Simulation summary

With HSE06 hybrid DFT, we obtain for a missing O atom in monoclinic ZrO2 (in its lowest form at each charge) (remark: the supercell may bias an open shell's anisotropy; its two charges lie on unlike sites or axes; not checked against measurements) a (+1/0) charge transition level above the VBM at -1.5% hydrostatic volume change of 4.072 eV, a (+1/0) charge transition level above the VBM at +1.5% hydrostatic volume change of 4.058 eV, an ε(+1/0) − E_VBM at -2% biaxial (001) strain of 4.197 eV, an ε(+1/0) − E_VBM at +2% biaxial (001) strain of 3.979 eV, a CTL (+1/0) referenced to the valence band edge at -1% strain, uniaxial loading along [100] of 4.096 eV and a CTL (+1/0) referenced to the valence band edge at +1% strain, uniaxial loading along [100] of 4.029 eV.
Calculations on a substitutional Co atom in Ge-I (in its lowest form at each charge) with HSE06 hybrid DFT yield a (-1/-2) charge transition level above the VBM at -1.5% hydrostatic volume change of 0.293 eV, a (-1/-2) charge transition level above the VBM at +1.5% hydrostatic volume change of 0.261 eV, an E_v-referenced -1/-2 charge-state transition energy at -2% biaxial strain in the (001) plane, most favourable orientation of 0.296 eV, an E_v-referenced -1/-2 charge-state transition energy at +2% biaxial strain in the (001) plane, most favourable orientation of 0.185 eV and a Fermi level above E_V at which the stable charge state changes between -1 and -2, for the lowest-energy defect orientation at +1% strain under uniaxial stress along [110] of 0.253 eV.
Calculations on interstitial O complexed with a H interstitial defect in o-HfO2 (space group Pca21) (in its lowest form at each charge) with HSE06 hybrid DFT (remark: not checked against measurements) yield a (-1/-3) charge transition level above the VBM at -1.5% hydrostatic volume change of 4.311 eV, a (-1/-3) charge transition level above the VBM at +1.5% hydrostatic volume change of 4.283 eV, an ε(-1/-3) − E_VBM at -2% biaxial (001) strain of 4.261 eV, an ε(-1/-3) − E_VBM at +2% biaxial (001) strain of 4.281 eV, a CTL (-1/-3) referenced to the valence band edge at -1% strain, uniaxial loading along [100] of 4.250 eV and a CTL (-1/-3) referenced to the valence band edge at +1% strain, uniaxial loading along [100] of 4.335 eV.
Calculations on B on Si's site in Si2N2O (space group Cmc21) (in its lowest form at each charge) with HSE06 hybrid DFT (remark: the supercell may bias an open shell's anisotropy; not checked against measurements) yield a (+1/0) charge transition level above the VBM at -1.5% hydrostatic volume change of 0.282 eV, a (+1/0) charge transition level above the VBM at +1.5% hydrostatic volume change of 0.238 eV, an ε(+1/0) − E_VBM at -2% biaxial (001) strain of 0.399 eV, an ε(+1/0) − E_VBM at +2% biaxial (001) strain of 0.192 eV, a CTL (+1/0) referenced to the valence band edge at -1% strain, uniaxial loading along [100] of 0.287 eV and a CTL (+1/0) referenced to the valence band edge at +1% strain, uniaxial loading along [100] of 0.227 eV.
Calculations on a vacancy of O next to interstitial H in α-quartz SiO2 (space group P3221) (in its lowest form at each charge) with HSE06 hybrid DFT (remark: not checked against measurements) yield a (+1/-1) charge transition level above the VBM at -1.5% hydrostatic volume change of 5.213 eV, a (+1/-1) charge transition level above the VBM at +1.5% hydrostatic volume change of 5.195 eV, an ε(+1/-1) − E_VBM at -2% biaxial (001) strain of 5.230 eV, an ε(+1/-1) − E_VBM at +2% biaxial (001) strain of 5.171 eV, a Fermi level above E_V at which the stable charge state changes between +1 and -1, for the lowest-energy defect orientation at -1% strain under uniaxial stress along [100] of 5.222 eV and a Fermi level above E_V at which the stable charge state changes between +1 and -1, for the lowest-energy defect orientation at +1% strain under uniaxial stress along [100] of 5.196 eV.
With HSE06 hybrid DFT, we obtain for a Fe interstitial defect in α-GaN (in its lowest form at each charge) (remark: not checked against measurements) a (+2/+1) charge transition level above the VBM at -1.5% hydrostatic volume change of 1.773 eV, a (+2/+1) charge transition level above the VBM at +1.5% hydrostatic volume change of 1.815 eV, an ε(+2/+1) − E_VBM at -2% biaxial (001) strain of 1.699 eV, an ε(+2/+1) − E_VBM at +2% biaxial (001) strain of 1.737 eV, a Fermi level above E_V at which the stable charge state changes between +2 and +1, for the lowest-energy defect orientation at -1% strain under uniaxial stress along [100] of 1.745 eV and a Fermi level above E_V at which the stable charge state changes between +2 and +1, for the lowest-energy defect orientation at +1% strain under uniaxial stress along [100] of 1.782 eV.
With HSE06 hybrid DFT, we obtain for interstitial O in hexagonal La2O3 (space group P-3m1) (in its lowest form at each charge) (remark: not checked against measurements) a (0/-2) charge transition level above the VBM at -1.5% hydrostatic volume change of 2.271 eV, a (0/-2) charge transition level above the VBM at +1.5% hydrostatic volume change of 2.313 eV, an ε(0/-2) − E_VBM at -2% biaxial (001) strain of 2.329 eV, an ε(0/-2) − E_VBM at +2% biaxial (001) strain of 2.167 eV, a Fermi level above E_V at which the stable charge state changes between 0 and -2, for the lowest-energy defect orientation at -1% strain under uniaxial stress along [100] of 2.276 eV and a Fermi level above E_V at which the stable charge state changes between 0 and -2, for the lowest-energy defect orientation at +1% strain under uniaxial stress along [100] of 2.293 eV.
With HSE06 hybrid DFT, we obtain for Nb on Si's site in beta-Si3N4 (space group P63/m) (in its lowest form at each charge) (remark: the supercell may bias an open shell's anisotropy; not checked against measurements) a (0/-1) charge transition level above the VBM at -1.5% hydrostatic volume change of 3.948 eV, a (0/-1) charge transition level above the VBM at +1.5% hydrostatic volume change of 3.882 eV, an ε(0/-1) − E_VBM at -2% biaxial (001) strain of 3.992 eV, an ε(0/-1) − E_VBM at +2% biaxial (001) strain of 3.825 eV, a Fermi level above E_V at which the stable charge state changes between 0 and -1, for the lowest-energy defect orientation at -1% strain under uniaxial stress along [100] of 3.924 eV and a Fermi level above E_V at which the stable charge state changes between 0 and -1, for the lowest-energy defect orientation at +1% strain under uniaxial stress along [100] of 3.860 eV.
Calculations on a missing Al atom complexed with N-site O in 2H-AlN (in its lowest form at each charge) with HSE06 hybrid DFT (remark: the spin is unsure; not checked against measurements) yield a (0/-1) charge transition level above the VBM at -1.5% hydrostatic volume change of 1.971 eV, a (0/-1) charge transition level above the VBM at +1.5% hydrostatic volume change of 1.951 eV, an ε(0/-1) − E_VBM at -2% biaxial (001) strain of 2.145 eV, an ε(0/-1) − E_VBM at +2% biaxial (001) strain of 1.736 eV, a Fermi level above E_V at which the stable charge state changes between 0 and -1, for the lowest-energy defect orientation at -1% strain under uniaxial stress along [100] of 1.999 eV and a Fermi level above E_V at which the stable charge state changes between 0 and -1, for the lowest-energy defect orientation at +1% strain under uniaxial stress along [100] of 1.917 eV.
With HSE06 hybrid DFT, we obtain for C-site O complexed with C-site O in 4H-SiC (in its lowest form at each charge) (remark: not checked against measurements) a (+2/0) charge transition level above the VBM at -1.5% hydrostatic volume change of 2.374 eV, a (+2/0) charge transition level above the VBM at +1.5% hydrostatic volume change of 2.337 eV, an ε(+2/0) − E_VBM at -2% biaxial (001) strain of 2.262 eV, an ε(+2/0) − E_VBM at +2% biaxial (001) strain of 2.275 eV, a Fermi level above E_V at which the stable charge state changes between +2 and 0, for the lowest-energy defect orientation at -1% strain under uniaxial stress along [100] of 2.303 eV and a Fermi level above E_V at which the stable charge state changes between +2 and 0, for the lowest-energy defect orientation at +1% strain under uniaxial stress along [100] of 2.344 eV.
Calculations on O-site N complexed with Ga-site Al in InGaZnO4 (space group P2/m) (with its cations ordered, in its lowest form at each charge) with HSE06 hybrid DFT (remark: the pair may not be bound; the supercell may bias an open shell's anisotropy; its two charges lie on unlike sites or axes; not checked against measurements) yield a (+2/0) charge transition level above the VBM at -1.5% hydrostatic volume change of 1.048 eV, a (+2/0) charge transition level above the VBM at +1.5% hydrostatic volume change of 1.235 eV, an ε(+2/0) − E_VBM at -2% biaxial (001) strain of 1.283 eV, an ε(+2/0) − E_VBM at +2% biaxial (001) strain of 1.048 eV, a CTL (+2/0) referenced to the valence band edge at -1% strain, uniaxial loading along [100] of 1.128 eV and a CTL (+2/0) referenced to the valence band edge at +1% strain, uniaxial loading along [100] of 1.155 eV.
Calculations on a missing In atom complexed with O-site N in bixbyite In2O3 (in its lowest form at each charge) with HSE06 hybrid DFT (remark: its two charges lie on unlike sites or axes; not checked against measurements) yield a (+4/+2) charge transition level above the VBM at -1.5% hydrostatic volume change of 0.922 eV, a (+4/+2) charge transition level above the VBM at +1.5% hydrostatic volume change of 1.061 eV, an E_v-referenced +4/+2 charge-state transition energy at -2% biaxial strain in the (001) plane, most favourable orientation of 0.917 eV, an E_v-referenced +4/+2 charge-state transition energy at +2% biaxial strain in the (001) plane, most favourable orientation of 1.085 eV, a Fermi level above E_V at which the stable charge state changes between +4 and +2, for the lowest-energy defect orientation at -1% strain under uniaxial stress along [110] of 0.989 eV and a Fermi level above E_V at which the stable charge state changes between +4 and +2, for the lowest-energy defect orientation at +1% strain under uniaxial stress along [110] of 1.024 eV.
Calculations on interstitial C next to interstitial F in diamond cubic Si (space group Fd-3m) (in its lowest form at each charge) with HSE06 hybrid DFT yield a (0/-1) charge transition level above the VBM at -1.5% hydrostatic volume change of 0.700 eV, a (0/-1) charge transition level above the VBM at +1.5% hydrostatic volume change of 0.734 eV, an E_v-referenced 0/-1 charge-state transition energy at -2% biaxial strain in the (001) plane, most favourable orientation of 0.538 eV, an E_v-referenced 0/-1 charge-state transition energy at +2% biaxial strain in the (001) plane, most favourable orientation of 0.545 eV, a Fermi level above E_V at which the stable charge state changes between 0 and -1, for the lowest-energy defect orientation at -1% strain under uniaxial stress along [110] of 0.629 eV and a Fermi level above E_V at which the stable charge state changes between 0 and -1, for the lowest-energy defect orientation at +1% strain under uniaxial stress along [110] of 0.677 eV.
With HSE06 hybrid DFT, we obtain for S-site P in sphalerite (ZnS) (in its lowest form at each charge) (remark: not checked against measurements) a (0/-1) charge transition level above the VBM at -1.5% hydrostatic volume change of 0.838 eV, a (0/-1) charge transition level above the VBM at +1.5% hydrostatic volume change of 0.854 eV, an E_v-referenced 0/-1 charge-state transition energy at -2% biaxial strain in the (001) plane, most favourable orientation of 0.834 eV, an E_v-referenced 0/-1 charge-state transition energy at +2% biaxial strain in the (001) plane, most favourable orientation of 0.811 eV, a Fermi level above E_V at which the stable charge state changes between 0 and -1, for the lowest-energy defect orientation at -1% strain under uniaxial stress along [110] of 0.831 eV and a Fermi level above E_V at which the stable charge state changes between 0 and -1, for the lowest-energy defect orientation at +1% strain under uniaxial stress along [110] of 0.836 eV.
Calculations on a H interstitial defect complexed with a missing P atom in zinc-blende GaP (space group F-43m) (in its lowest form at each charge) with HSE06 hybrid DFT (remark: not checked against measurements) yield a (0/-1) charge transition level above the VBM at -1.5% hydrostatic volume change of 1.638 eV, a (0/-1) charge transition level above the VBM at +1.5% hydrostatic volume change of 1.615 eV, an E_v-referenced 0/-1 charge-state transition energy at -2% biaxial strain in the (001) plane, most favourable orientation of 1.660 eV, an E_v-referenced 0/-1 charge-state transition energy at +2% biaxial strain in the (001) plane, most favourable orientation of 1.509 eV, a Fermi level above E_V at which the stable charge state changes between 0 and -1, for the lowest-energy defect orientation at -1% strain under uniaxial stress along [110] of 1.544 eV and a Fermi level above E_V at which the stable charge state changes between 0 and -1, for the lowest-energy defect orientation at +1% strain under uniaxial stress along [110] of 1.586 eV.
With HSE06 hybrid DFT, we obtain for Ge-site W in rutile GeO2 (in its lowest form at each charge) (remark: the supercell may bias an open shell's anisotropy; not checked against measurements) a (+1/0) charge transition level above the VBM at -1.5% hydrostatic volume change of 3.412 eV, a (+1/0) charge transition level above the VBM at +1.5% hydrostatic volume change of 3.350 eV, an ε(+1/0) − E_VBM at -2% biaxial (001) strain of 3.467 eV, an ε(+1/0) − E_VBM at +2% biaxial (001) strain of 3.346 eV, a CTL (+1/0) referenced to the valence band edge at -1% strain, uniaxial loading along [100] of 3.393 eV and a CTL (+1/0) referenced to the valence band edge at +1% strain, uniaxial loading along [100] of 3.376 eV.
Calculations on Ga-site Si complexed with O-site C in monoclinic Ga2O3 (in its lowest form at each charge) with HSE06 hybrid DFT (remark: the pair may not be bound; the supercell may bias an open shell's anisotropy; not checked against measurements) yield a (+1/0) charge transition level above the VBM at -1.5% hydrostatic volume change of 3.019 eV, a (+1/0) charge transition level above the VBM at +1.5% hydrostatic volume change of 3.029 eV, an ε(+1/0) − E_VBM at -2% biaxial (001) strain of 2.786 eV, an ε(+1/0) − E_VBM at +2% biaxial (001) strain of 3.140 eV, a CTL (+1/0) referenced to the valence band edge at -1% strain, uniaxial loading along [100] of 2.946 eV and a CTL (+1/0) referenced to the valence band edge at +1% strain, uniaxial loading along [100] of 3.098 eV.
Calculations on N on C's site next to N on C's site in C (space group Fd-3m) (in its lowest form at each charge) with HSE06 hybrid DFT yield a (+1/0) charge transition level above the VBM at -1.5% hydrostatic volume change of 1.268 eV, a (+1/0) charge transition level above the VBM at +1.5% hydrostatic volume change of 1.229 eV, an E_v-referenced +1/0 charge-state transition energy at -2% biaxial strain in the (001) plane, most favourable orientation of 1.143 eV, an E_v-referenced +1/0 charge-state transition energy at +2% biaxial strain in the (001) plane, most favourable orientation of 0.944 eV, a Fermi level above E_V at which the stable charge state changes between +1 and 0, for the lowest-energy defect orientation at -1% strain under uniaxial stress along [110] of 1.168 eV and a Fermi level above E_V at which the stable charge state changes between +1 and 0, for the lowest-energy defect orientation at +1% strain under uniaxial stress along [110] of 1.133 eV.
Calculations on Y-site Zr in cubic Y2O3 (in its lowest form at each charge) with HSE06 hybrid DFT (remark: the supercell may bias an open shell's anisotropy; its two charges lie on unlike sites or axes; not checked against measurements) yield a (+1/0) charge transition level above the VBM at -1.5% hydrostatic volume change of 5.170 eV, a (+1/0) charge transition level above the VBM at +1.5% hydrostatic volume change of 5.104 eV, an E_v-referenced +1/0 charge-state transition energy at -2% biaxial strain in the (001) plane, most favourable orientation of 5.160 eV, an E_v-referenced +1/0 charge-state transition energy at +2% biaxial strain in the (001) plane, most favourable orientation of 5.047 eV, a Fermi level above E_V at which the stable charge state changes between +1 and 0, for the lowest-energy defect orientation at -1% strain under uniaxial stress along [110] of 5.140 eV and a Fermi level above E_V at which the stable charge state changes between +1 and 0, for the lowest-energy defect orientation at +1% strain under uniaxial stress along [110] of 5.124 eV.
Calculations on a H interstitial defect complexed with Hf-site Si in HfZrO4 (space group Pc) (an ordered alloy, in its lowest form at each charge) with HSE06 hybrid DFT (remark: not checked against measurements) yield a (+1/-1) charge transition level above the VBM at -1.5% hydrostatic volume change of 3.731 eV, a (+1/-1) charge transition level above the VBM at +1.5% hydrostatic volume change of 3.561 eV, an ε(+1/-1) − E_VBM at -2% biaxial (001) strain of 3.822 eV, an ε(+1/-1) − E_VBM at +2% biaxial (001) strain of 3.518 eV, a CTL (+1/-1) referenced to the valence band edge at -1% strain, uniaxial loading along [100] of 3.602 eV and a CTL (+1/-1) referenced to the valence band edge at +1% strain, uniaxial loading along [100] of 3.685 eV.
With HSE06 hybrid DFT, we obtain for a missing Sn atom complexed with a missing O atom in rutile SnO2 (space group P42/mnm) (in its lowest form at each charge) (remark: the supercell may bias an open shell's anisotropy; not checked against measurements) a (-1/-2) charge transition level above the VBM at -1.5% hydrostatic volume change of 1.923 eV, a (-1/-2) charge transition level above the VBM at +1.5% hydrostatic volume change of 1.897 eV, an ε(-1/-2) − E_VBM at -2% biaxial (001) strain of 1.908 eV, an ε(-1/-2) − E_VBM at +2% biaxial (001) strain of 1.921 eV, a Fermi level above E_V at which the stable charge state changes between -1 and -2, for the lowest-energy defect orientation at -1% strain under uniaxial stress along [100] of 1.921 eV and a Fermi level above E_V at which the stable charge state changes between -1 and -2, for the lowest-energy defect orientation at +1% strain under uniaxial stress along [100] of 1.927 eV.
Calculations on a W interstitial defect in zinc-blende SiGe (an ordered alloy, in its lowest form at each charge) with HSE06 hybrid DFT (remark: not checked against measurements) yield a (+1/0) charge transition level above the VBM at -1.5% hydrostatic volume change of 0.286 eV, a (+1/0) charge transition level above the VBM at +1.5% hydrostatic volume change of 0.324 eV, an E_v-referenced +1/0 charge-state transition energy at -2% biaxial strain in the (001) plane, most favourable orientation of 0.177 eV, an E_v-referenced +1/0 charge-state transition energy at +2% biaxial strain in the (001) plane, most favourable orientation of 0.167 eV, a Fermi level above E_V at which the stable charge state changes between +1 and 0, for the lowest-energy defect orientation at -1% strain under uniaxial stress along [110] of 0.228 eV and a Fermi level above E_V at which the stable charge state changes between +1 and 0, for the lowest-energy defect orientation at +1% strain under uniaxial stress along [110] of 0.274 eV.
Calculations on a missing O atom in zircon-type HfSiO4 (in its lowest form at each charge) with HSE06 hybrid DFT (remark: the spin is unsure; not checked against measurements) yield a (0/-2) charge transition level above the VBM at -1.5% hydrostatic volume change of 6.397 eV, a (0/-2) charge transition level above the VBM at +1.5% hydrostatic volume change of 6.293 eV, an ε(0/-2) − E_VBM at -2% biaxial (001) strain of 6.343 eV, an ε(0/-2) − E_VBM at +2% biaxial (001) strain of 6.323 eV, a Fermi level above E_V at which the stable charge state changes between 0 and -2, for the lowest-energy defect orientation at -1% strain under uniaxial stress along [100] of 6.343 eV and a Fermi level above E_V at which the stable charge state changes between 0 and -2, for the lowest-energy defect orientation at +1% strain under uniaxial stress along [100] of 6.342 eV.
Calculations on a H interstitial defect complexed with O-site N in alpha-Al2O3 (in its lowest form at each charge) with HSE06 hybrid DFT (remark: the pair may not be bound; not checked against measurements) yield a (0/-2) charge transition level above the VBM at -1.5% hydrostatic volume change of 6.951 eV, a (0/-2) charge transition level above the VBM at +1.5% hydrostatic volume change of 6.812 eV, an ε(0/-2) − E_VBM at -2% biaxial (001) strain of 7.155 eV, an ε(0/-2) − E_VBM at +2% biaxial (001) strain of 6.402 eV, a Fermi level above E_V at which the stable charge state changes between 0 and -2, for the lowest-energy defect orientation at -1% strain under uniaxial stress along [100] of 6.919 eV and a Fermi level above E_V at which the stable charge state changes between 0 and -2, for the lowest-energy defect orientation at +1% strain under uniaxial stress along [100] of 6.791 eV.